DFT results

r2SCAN on r2SCAN+rVV10 geometries predicts that a surface Ru atom (bonded to H and 9 Ru; level with the adsorbate-free surface's top heavy atom) beside intact adsorbed NEt3 on pristine Ru(0001) (adsorption density 0.99 nm⁻²) has a Bader charge on Ru in the ground state of -0.02 e and a Bader charge of Ru with the core hole (hole charge included) of -0.29 e.